First-principles data

- interstitial H near the Al2SiO5/GaN(0001) interface, 2.5 Å into the amorphous Al2SiO5 from interface 1, the Ga face, (0001), of GaN against Al2SiO5, bonded to 1 O at charge +1, bonded to 1 Al + 1 Si at charge -1: HSE (remark: one site in one model; a metastable level; includes a wider rearrangement of the stack; this method missed its lab check) (0/-1) charge transition level above the VBM of GaN 1.20 eV, (0/-1) charge transition level below the CBM of GaN 2.01 eV, E_t − E_v (0/-1), a-Al2SiO5 2.02 eV, (0/-1) charge transition level below the CBM of amorphous Al2SiO5 3.69 eV
- Ga vacancy decorated with 2 H atoms near the Al2O3/GaN(0001) interface, d = 0.8 Å into GaN, interface 1: Ga-polar GaN(0001)/Al2O3: r²SCAN (remark: one site in one model; one charge is only metastable; a broken-symmetry spin state; the same calculation in HSE06 missed its lab check) (+1/0) charge transition level above the VBM of GaN -0.26 eV
- nitrogen vacancy near the SiO2/GaN(1-100) interface, distance into GaN from interface 1: 0.5 Å, first coordination shell of 3 Ga and 1 Si: r²SCAN (remark: one site in one model; a metastable level in HSE06; the defect moves or rebonds away from this site; includes a wider rearrangement of the stack; the same calculation in HSE06 missed its lab check) (+3/+2) charge transition level above the VBM of GaN 1.38 eV
- a Ga vacancy near the interface of HfO2 on GaN(0001), 6.1 Å into the GaN from interface 1, the Ga face, (0001), of GaN against HfO2, at a site bonded to 4 N: HISS (remark: one site in one model; a metastable level in HSE06; the defect moves or rebonds away from this site; a broken-symmetry spin state; the same calculation in HSE06 missed its lab check) (+2/+1) charge transition level above the VBM of GaN 1.03 eV
- an Al vacancy near the interface of pseudomorphic Al0.25Ga0.75N on GaN(0001), 4.2 Å into the Al0.25Ga0.75N from interface 1, the Ga face, (0001), of GaN against Al0.25Ga0.75N, at a site bonded to 4 N: r²SCAN (remark: one site in one model; one charge is only metastable; the defect moves or rebonds away from this site; the same calculation in HSE06 missed its lab check) (+4/+3) charge transition level above the VBM of GaN -0.42 eV
- F on N's site near the interface of Si3N4 on the polar faces of GaN, 1.2 Å into the GaN from interface 1, the Ga face, (0001), of GaN against Si3N4: HISS (remark: one site in one model; a metastable level in HSE06; the same calculation in HSE06 missed its lab check) (+2/+1) charge transition level above the VBM of GaN 3.42 eV, (+1/0) charge transition level above the VBM of GaN 2.76 eV
- near-interface Ga vacancy in a pseudomorphic Al0.5Ga0.5N/GaN(0001) heterostructure, GaN (0001) Ga-face against Al0.5Ga0.5N, interface 1, 6.2 Å into GaN, site bonded to 4 N: r²SCAN (remark: one site in one model; one charge is only metastable; the defect moves or rebonds away from this site; the same calculation in HSE06 missed its lab check) (+4/+3) charge transition level above the VBM of GaN -0.40 eV